First-principles data

ordered In₀.₇₅Al₀.₂₅As [P4̄3m], point defect Rh_Al, ordered alloy / HSE06 / zero phonon line (electron capture at charge +1): 0.60 eV / relaxation energy (electron capture at charge +1): 0.15 eV / mean phonon energy (electron capture at charge +1): 21 meV / lower bound on the Huang Rhys factor (electron capture at charge +1): 7.0 / classical barrier to nonradiative capture (electron capture at charge +1): 0.35 eV / emission peak if radiative (electron capture at charge +1): 0.45 eV
cubic SrTiO3 [Pm-3m], Ce on Sr's site / r²SCAN with HSE06 band edges (remark: not checked against measurements) / zero phonon line (hole capture at charge +1): 1.93 eV / relaxation energy (hole capture at charge +1): 0.76 eV / mean phonon energy (hole capture at charge +1): 60 meV / lower bound on the Huang Rhys factor (hole capture at charge +1): 12.5 / classical barrier to nonradiative capture (hole capture at charge +1): 0.45 eV / emission width at 300 K (hole capture at charge +1): 0.56 eV
CdTe, point defect Sn_Cd / DD-RSH-CAM / zero phonon line (electron capture at charge +2): 1.09 eV / relaxation energy (electron capture at charge +2): 0.36 eV / mean phonon energy (electron capture at charge +2): 17 meV / lower bound on the Huang Rhys factor (electron capture at charge +2): 21.7 / classical barrier to nonradiative capture (electron capture at charge +2): 0.37 eV / emission peak if radiative (electron capture at charge +2): 0.73 eV
zinc-blende CdS [F4̄3m], point defect Ir_Cd / DD-RSH-CAM / zero phonon line (electron capture at charge +1): 1.56 eV / relaxation energy (electron capture at charge +1): 0.52 eV / mean phonon energy (electron capture at charge +1): 36 meV / lower bound on the Huang Rhys factor (electron capture at charge +1): 14.5 / classical barrier to nonradiative capture (electron capture at charge +1): 0.52 eV / emission peak if radiative (electron capture at charge +1): 1.04 eV
ordered In₀.₂₅Al₀.₇₅P [P4̄3m], point defect Ta_In, ordered alloy / DD-RSH-CAM / zero phonon line (hole capture at charge 0): 1.30 eV / relaxation energy (hole capture at charge 0): 0.16 eV / mean phonon energy (hole capture at charge 0): 45 meV / lower bound on the Huang Rhys factor (hole capture at charge 0): 3.5 / classical barrier to nonradiative capture (hole capture at charge 0): 2.05 eV / emission peak if radiative (hole capture at charge 0): 1.14 eV
BiSbTe₃ [P2/m], point defect Ti_Bi, ordered alloy / r²SCAN+rVV10 with HSE06 band edges (remark: an unsure finite-size correction; this method missed its lab check on levels) / zero phonon line (hole capture at charge 0): 0.36 eV / relaxation energy (hole capture at charge 0): 0.13 eV / mean phonon energy (hole capture at charge 0): 14 meV / lower bound on the Huang Rhys factor (hole capture at charge 0): 9.6 / classical barrier to nonradiative capture (hole capture at charge 0): 0.09 eV / emission width at 300 K (hole capture at charge 0): 0.20 eV
monoclinic As₂Se₃ [P2₁/c], point defect W_As, 4e Wyckoff site, 3 Se neighbours, mean distance 2.43 Å / HSE06 (remark: a lower state may be missing; a charge may not be stable) / zero phonon line (electron capture at charge +1): 1.32 eV / relaxation energy (electron capture at charge +1): 0.84 eV / classical barrier to nonradiative capture (electron capture at charge +1): 0.07 eV
rhombohedral YOF, point defect Fe_Y / HSE06 (remark: this method missed its lab check on levels) / zero phonon line (hole capture at charge -1): 3.65 eV / relaxation energy (hole capture at charge -1): 1.40 eV / mean phonon energy (hole capture at charge -1): 61 meV / lower bound on the Huang Rhys factor (hole capture at charge -1): 23.0 / classical barrier to nonradiative capture (hole capture at charge -1): 0.91 eV / emission peak if radiative (hole capture at charge -1): 2.25 eV
2H-WS₂, point defect Ni_W / DD-RSH-CAM (remark: a lower state may be missing; this method missed its lab check on levels) / zero phonon line (hole capture at charge -2): 1.19 eV / relaxation energy (hole capture at charge -2): 0.03 eV / emission peak if radiative (hole capture at charge -2): 1.16 eV / emission width at 300 K (hole capture at charge -2): 0.09 eV
GaAl3P4 [P-43m], Zr on Ga's site, an ordered alloy / HSE06 (remark: this method missed its lab check on levels) / zero phonon line (hole capture at charge 0): 1.68 eV / relaxation energy (hole capture at charge 0): 0.13 eV / emission peak if radiative (hole capture at charge 0): 1.55 eV / emission width at 300 K (hole capture at charge 0): 0.19 eV
ordered Mg₀.₅Zn₀.₅Se [P4̄m2], point defect P_Mg, ordered alloy / DD-RSH-CAM / zero phonon line (hole capture at charge 0): 2.21 eV / relaxation energy (hole capture at charge 0): 0.93 eV / mean phonon energy (hole capture at charge 0): 16 meV / lower bound on the Huang Rhys factor (hole capture at charge 0): 57.2 / classical barrier to nonradiative capture (hole capture at charge 0): 0.43 eV / emission peak if radiative (hole capture at charge 0): 1.27 eV
rhombohedral Bi₂Se₃, point defect Pd_Bi / DD-RSH-CAM (remark: a charge may not be stable; this method missed its lab check on levels) / zero phonon line (electron capture at charge 0): 0.48 eV / relaxation energy (electron capture at charge 0): 0.46 eV / mean phonon energy (electron capture at charge 0): 12 meV / lower bound on the Huang Rhys factor (electron capture at charge 0): 38.3 / classical barrier to nonradiative capture (electron capture at charge 0): 0.00 eV
ordered Hf₀.₅Zr₀.₅O₂ [P2₁], point defect Be_Zr, ordered alloy / r²SCAN with HSE06 band edges + a polaron self-interaction correction (remark: a charge may not be stable) / zero phonon line (electron capture at charge -1): 4.52 eV / relaxation energy (electron capture at charge -1): 1.17 eV / mean phonon energy (electron capture at charge -1): 58 meV / lower bound on the Huang Rhys factor (electron capture at charge -1): 20.2 / classical barrier to nonradiative capture (electron capture at charge -1): 2.41 eV / emission width at 300 K (electron capture at charge -1): 0.68 eV
ordered GeSe₀.₂₅S₀.₇₅ [P1̄], point defect Bi_S, chemically ordered alloy, 2i site, 3 Ge neighbors, mean bond length 2.43 Å / r²SCAN+rVV10 with HSE06 band edges (remark: this method missed its lab check on levels) / zero phonon line (electron capture at charge 0): 1.09 eV / relaxation energy (electron capture at charge 0): 0.20 eV / mean phonon energy (electron capture at charge 0): 19 meV / lower bound on the Huang Rhys factor (electron capture at charge 0): 10.7 / classical barrier to nonradiative capture (electron capture at charge 0): 0.97 eV / emission width at 300 K (electron capture at charge 0): 0.25 eV
ordered Ga₀.₇₅Al₀.₂₅P [P4̄3m], point defect Taᵢ, ordered alloy / DD-RSH-CAM (remark: a lower state may be missing; this method missed its lab check on levels) / zero phonon line (electron capture at charge +2): 1.25 eV / relaxation energy (electron capture at charge +2): 0.15 eV / mean phonon energy (electron capture at charge +2): 30 meV / lower bound on the Huang Rhys factor (electron capture at charge +2): 4.9 / classical barrier to nonradiative capture (electron capture at charge +2): 2.04 eV / emission peak if radiative (electron capture at charge +2): 1.10 eV
ordered In₀.₅Al₀.₅P [P4̄m2], point defect Arᵢ / r²SCAN with HSE06 band edges (remark: the carriers may be the host's own; a lower state may be missing) / zero phonon line (electron capture at charge +2): 1.65 eV / relaxation energy (electron capture at charge +2): 0.83 eV / mean phonon energy (electron capture at charge +2): 18 meV / lower bound on the Huang Rhys factor (electron capture at charge +2): 45.2 / classical barrier to nonradiative capture (electron capture at charge +2): 0.20 eV / emission width at 300 K (electron capture at charge +2): 0.50 eV